Calculated properties

* Ga₆Te₅Se, 2D sheet: DFT (r2SCAN) (remark: doubtful: it includes the strain energy of another functional's geometry) formation enthalpy -0.47 eV/atom
* Y₂Sc₂InN₅(110) slab in #139, 7.1 Å thin film: DFT (PBE) ionization potential (IP) 3.50 eV
* MnP-type NiSi(010) slab in #62, 10.2 Å thin film: DFT (PBE) N(E) within ~0.2 eV of EF 0.364 states/eV per atom
* ordered In₀.₅Ga₀.₅Sb(11-20) slab in #156, 4.5 Å thin film: PBEsol+D3 calculated electronic band gap 1.33 eV; vs measured: bulk In0.5Ga0.5Sb (alloy, F-43m): band gap 0.43 eV
* La₃YO₆ in #148: revPBE (remark: doubtful: it includes the strain energy of another functional's geometry) formation enthalpy -3.33 eV/atom
* YAl3N4 in Cm: DFT (PBEsol) lattice parameter a 21.47 Å, cell length b 3.252 Å, length of lattice vector c 5.735 Å, β (conventional cell) 105.3 deg
* ordered PtGe₀.₅Si₀.₅ in #8: DFT (r2SCAN) (remark: doubtful: it includes the strain energy of another functional's geometry) formation enthalpy -0.56 eV/atom
* TaNb in Cmmm, (010) surface, 4.6 Å film: DFT (PBEsol) work function Φ 4.60 eV
* ordered Ba₀.₅Sr₀.₅Si₂ in #20: PET-MAD-S 1.6 (machine-learned potential) bulk modulus K 56 GPa
* SnO₂ in #164, 2D sheet, 1 monolayer: r2SCAN+D3(BJ) (remark: doubtful: it includes the strain energy of another functional's geometry) formation enthalpy -1.65 eV/atom
* ordered SrS₀.₂₅Se₀.₇₅(10-10) slab in #166, 5.0 Å thin film: PET-OMat-S (machine-learned potential) surface formation energy 0.67 J/m²
* Ge₂SiC(010) slab in #8, 7.9 Å thin film: DFT (PBEsol) surface formation energy 1.07 J/m²
* Al₄HfZrC₅ in #160: DFT (r2SCAN) N(E) within ~0.4 eV of EF 0.142 states/eV per atom
* ordered Al₀.₇₅Ga₀.₂₅Sb₀.₂₅As₀.₇₅ in #160: revPBE formation enthalpy -0.37 eV/atom
* ordered AlAs₀.₅Sb₀.₅(11-20) slab in #160, 8.5 Å thin film: MACE-MPA-0 (machine-learned potential) surface formation energy 0.52 J/m²
* HgInGaSe₄ in #5: PET-OMat-S (machine-learned potential) volume per atom 28.6 Å^3/atom